[MACE-MPA-0 (machine-learned potential)] Ti2AuAg in I4/mmm: B0 = 125 GPa
[HISS] tetragonal CaTi2In4 in I4/mmm: B0 = 76 GPa
[hybrid DFT (HSE06)] tetragonal Ca2LiGa3Al4 in P-4m2: B0 = 56 GPa
[EAM (force field)] monoclinic Fe3Au5CoNi in Pm: B0 = 158 GPa
[DFT-PBEsol] tetragonal NaBaCdBi in P4/nmm: B0 = 25 GPa
[PET-OMat-S (machine-learned potential)] monoclinic Ag2Te2S in C2/m: B0 = 41 GPa
[PET-OMAD-S+D3(BJ) (machine-learned potential)] monoclinic ordered Al0.25Ga0.75SBr in Cm: B0 = 24 GPa
[HISS] Ca3Ag2In in P4/mmm: B0 = 34 GPa
[DFT-PBEsol] Ta3Ni4 in I4/mmm: B0 = 233 GPa
[hybrid DFT (HSE06)] RhNi3Al4 in P4/mmm: B0 = 181 GPa
[DFT-PBEsol] NaBa2O6Br in Fm-3m: B0 = 90 GPa
[DFT-PBEsol] triclinic Zn3PbHg2S6 in P1, on the lattice of Zn3CdHg2S6: B0 = 77 GPa
[hybrid DFT (HSE06)] rhombohedral CeNF in R-3m: B0 = 131 GPa
[SevenNet-l3i5 (machine-learned potential)] orthorhombic Sr3PbH2 in Cmcm (remark: doubtful: it relaxed to a cell whose proportions differ from the given one's by over 8%): B0 = 33 GPa
[DFT-PBEsol] hexagonal MnCN2 in P6_3/mmc (remark: not the ground state): B0 = 84 GPa
[PET-OMat-S (machine-learned potential)] CoPd5Si3 in I-4m2: B0 = 157 GPa
[PET-MAD-S 1.6 (machine-learned potential)] LaInTeSe in Pm: B0 = 48 GPa
[PET-MAD-S 1.6 (machine-learned potential)] hexagonal NaGeP in P6_3mc: B0 = 43 GPa
[DFT-PBEsol] trigonal Ta2NbGe3C6 in P3m1: B0 = 190 GPa
[DFT-PBEsol] orthorhombic Ca2CdTe3 in Immm, on the lattice of Ca2MgTe3: B0 = 48 GPa
[SevenNet-l3i5 (machine-learned potential)] monoclinic BaPbGa4O8 in Pm: B0 = 63 GPa
[PET-OMat-S (machine-learned potential)] monoclinic Co3PdNi4 in Cm: B0 = 171 GPa
[DFT-PBEsol] cubic Ir2Si in Fm-3m: B0 = 278 GPa
[PET-OMat-S (machine-learned potential)] hexagonal BaPd3Ni2 in P6/mmm: B0 = 99 GPa